Computed values

PBEsol run on RhPtW (space group P4/nmm), on the lattice of WPtCu finished: density of states within about 0.2 eV of the Fermi level = 1.174 states/eV per atom
r2SCAN+rVV10 run on Ni2Zr2Si (space group Immm) finished: density of states within about 0.2 eV of the Fermi level = 0.784 states/eV per atom
TPSS run on Ni2HfSi2 (space group I4/mmm) finished: density of states within about 0.2 eV of the Fermi level = 0.514 states/eV per atom
PBEsol+D3(BJ) run on ordered In0.25Ga0.75Sb0.75As0.25 (space group Cm) finished: density of states within about 0.2 eV of the Fermi level = 0.040 states/eV per atom
LDA run on Pt3Si2 (space group R-3m), on the lattice of Co3Si2 finished: density of states within about 0.2 eV of the Fermi level = 0.307 states/eV per atom
HSE06 run on Ca2N2F (space group C2/c), +2% biaxial strain in the (001) plane, other dimensions held finished: density of states within about 0.2 eV of the Fermi level = 0.152 states/eV per atom, energy relative to the unstrained cell = 5.312 meV/atom, mean in-plane stress, positive in tension = 2.757 GPa
r2SCAN run on ZnAgSr (space group Imm2) finished: density of states within about 0.2 eV of the Fermi level = 0.583 states/eV per atom, Drude plasma energy (mean over directions) = 4.252 eV, resistivity times mean free path, ρλ (mean over directions) = 17.44 10⁻¹⁶ Ω m²
PBEsol run on In2La3 (space group Immm), -2.4% biaxial strain in the (010) plane finished: density of states within about 0.2 eV of the Fermi level = 0.861 states/eV per atom, energy relative to the unstrained cell = 7.662 meV/atom, mean in-plane stress, positive in tension = -1.752 GPa
r2SCAN run on Ag2Pd (space group P-3m1) finished: density of states within about 0.2 eV of the Fermi level = 0.362 states/eV per atom
HSE06 run on Al2In3Hf3 (space group P-62m) finished: density of states within about 0.2 eV of the Fermi level = 0.479 states/eV per atom, shear modulus (Hill average) = 62.09 GPa, Young's modulus (Hill average) = 154.0 GPa, elastic constant C11 = 148.8 GPa, elastic constant C12 = 59.59 GPa, elastic constant C13 = 75.01 GPa
r2SCAN+D3(BJ) run on Pt3TeSSe4 (space group P3m1), +2% biaxial strain in the (0001) plane, other dimensions held finished: density of states within about 0.2 eV of the Fermi level = 0.225 states/eV per atom, energy relative to the unstrained cell = 11.78 meV/atom, mean in-plane stress, positive in tension = 4.288 GPa
MS-B86bl run on RuB2 (space group Pmmn) finished: density of states within about 0.2 eV of the Fermi level = 0.197 states/eV per atom